First-principles data

| compound | method | remark | result |
|---|---|---|---|
| tetragonal AlInAs2(001) [zincblende (100)] on an orthorhombic CaH2(001) substrate | r2SCAN+rVV10 | - | interface separation energy 1.11 J/m²; shortest interatomic distance across the interface 1.96 angstrom; interface dipole Δ 1.73 eV |
| cubic RuAl(110) on a tetragonal CrO2(110) substrate | r2SCAN+rVV10 | - | interface separation energy 3.37 J/m²; shortest interatomic distance across the interface 1.78 angstrom; junction contact potential -1.25 eV |
| P-3m1 Ag2F(10-10) on Pm-3m TmIn3(110), fit 4 | r2SCAN+rVV10 | - | interface separation energy 2.91 J/m²; shortest interatomic distance across the interface 2.00 angstrom; junction contact potential 1.50 eV |
| cubic HfN(100) on a tetragonal Rb2HgO2(001) substrate | r2SCAN+rVV10 | this method failed a lab check: work of separation | interface separation energy 1.53 J/m² |
| cubic ZnSe(110) on a tetragonal ScVO4(101) substrate | r2SCAN+rVV10 | - | interface separation energy 0.413 J/m²; shortest interatomic distance across the interface 2.06 angstrom; interface dipole Δ 1.25 eV |
| Fm-3m ThN(100) on Fm-3m InTe(111) | r2SCAN+rVV10 | - | interface separation energy 1.71 J/m²; shortest interatomic distance across the interface 3.07 angstrom; junction contact potential -2.61 eV |
| cubic Li2Se(110) on a rhombohedral Ba2BiSbO6(11-20) substrate | r2SCAN+rVV10 | - | interface separation energy 0.769 J/m²; shortest interatomic distance across the interface 1.86 angstrom; interface dipole Δ 0.636 eV |
| cubic ScAl3(110) on a cubic AlAs(110) substrate | r2SCAN+rVV10 | this method failed a lab check: work of separation | interface separation energy 1.78 J/m² |